{"compound": "InPd3", "space_group": "Pm-3m", "method": "DFT-PBEsol", "remark": "without LO-TO splitting", "highest phonon wavenumber at q = 0 (without LO–TO splitting) [cm-1]": 205}
{"compound": "SiCl3", "space_group": "R-3", "system": "pressure: 4 GPa", "method": "DFT (LDA)", "remark": "without LO-TO splitting", "highest phonon wavenumber at q = 0 (without LO–TO splitting) [cm-1]": 649}